First-principles data

| Crystal | Case | Theory | Remark | Core-level Co 2p3/2 binding energy (from the Fermi level, calibrated to one measured line) [eV] |
|---|---|---|---|---|
| bare Co(0001) surface | surface Co atom (bonded to 9 Co, and to 2 Si of the adsorbate; 0.1 Å above the adsorbate-free surface's top heavy atom) beside reacted Si2H6 (split into H4Si2 (on Co) and 2 × H (on Co)), coverage = 1.19/nm2 | PBEsol ΔSCF on r²SCAN+rVV10 geometries | its lab check passed, but had no case like this; its calibration, in a metal, may not carry over; other products may be lower; about the mean of a spin-split line | 778.34 |
| bare CoSi2(111), ending in a Si-Co-Si trilayer | surface Co atom (bonded to 7 Si, and to W of the adsorbate; 0.2 Å below the adsorbate-free surface's top heavy atom) beside reacted WF6 (split into F5W (on Co and Si) and F (on Si)), coverage 0.91 per nm² | r²SCAN ΔSCF on r²SCAN+rVV10 geometries | its lab check passed, but had no case like this; its calibration, in a metal, may not carry over; other products may be lower | 779.30 |